First-principles data

* InNiZrSe$_3$ (Cmcm): r²SCAN+rVV10 mean density of states in a window of roughly ±0.4 eV centred on E$_F$ 0.512 states/eV per atom
* Zn$_2$Hg$_3$Te$_5$ (R3m), (11$\bar{2}$0) slab, 9.0 Å film: r²SCAN+D4 surface energy γ 0.25 J/m^2
* Cu$_2$Ni$_2$Ru (R$\bar{3}$m), (11$\bar{2}$0) slab, 5.1 Å film: WC (remark: doubtful: it includes the strain energy of another functional's geometry) surface energy γ 2.73 J/m^2
* CoSe (P-3m1), neutral Co interstitial, 36-atom cell: r²SCAN+rVV10 mean density of states in a window of roughly ±0.4 eV centred on E$_F$ 0.909 states/eV per atom
* CuAg$_4$ (Cmcm), (100) slab, 5.9 Å film: PBEsol computed band gap 0.00 eV
* In$_2$Pt$_2$Sr (P2$_1$/m): vdW-DF-cx (remark: doubtful: it includes the strain energy of another functional's geometry) ΔH$_f$ -0.66 eV atom⁻¹
* Cd$_3$MgTe$_4$ (I$\bar{4}$2m): AM05 computed largest gap near E$_F$ 1.079 eV, computed E$_{gap}$ (HOMO-LUMO) 1.079 eV
* Ca$_3$BaSb$_2$O (I4mm): PBEsol ΔH$_f$ -1.68 eV atom⁻¹
* Cs$_2$SiH$_6$ (P$\bar{3}$m1): PET-MAD-S 1.6 (machine-learned potential) (remark: doubtful: it relaxed to a cell whose proportions differ from the given one's by over 8%) lowest zone-centre optic mode frequency (negative when imaginary) 64.98 cm-1
* CoZrScGe$_2$ (C2/m): v2-sregTM mean density of states in a window of roughly ±0.4 eV centred on E$_F$ 0.602 states/eV per atom
* AlGa$_2$Pt$_2$ (P$\bar{3}$m1), point defect $\mathrm{Sn_{Ga}}$, 1 in 18: HSE06 mean density of states in a window of roughly ±0.4 eV centred on E$_F$ 0.162 states/eV per atom
* Pt2CoNiGa2 (P-1): HSE06 computed band gap 0.00 eV
* Y$_4$SiSeS$_2$ (P2/m), point defect $\mathrm{Hf_{Y}}$ (next to 3 S, 1 Se and 2 Si), 1 in 16: BEEF-vdW mean density of states in a window of roughly ±0.4 eV centred on E$_F$ 0.356 states/eV per atom
* CdSiN$_2$ (Pna2$_1$), point defect $\mathrm{C_{N}}$ (site 2 of 2), 1 in 16: PBEsol total spin moment m$_s$ of the cell 0.975 Bohr magnetons, largest single-site spin moment (m$_{max}$) 0.293 Bohr magnetons
* stannite CdCu$_2$GeTe$_4$, point defect $\mathrm{Na_{Cd}}$, 1 in 4: r2SCAN cell length a 6.206 Å, unit-cell parameter c 11.98 Å, average of the 4 shortest interatomic distances from the doping site 2.915 Å, relative change in mean atomic volume 0.580 %
* CuNi$_4$Ca$_2$Ge$_3$ (P$\bar{4}$m2), point defect $\mathrm{V_{Ni}}^{0}$ (site 1 of 3), 30-atom cell: r2SCAN mean density of states in a window of roughly ±0.4 eV centred on E$_F$ 0.582 states/eV per atom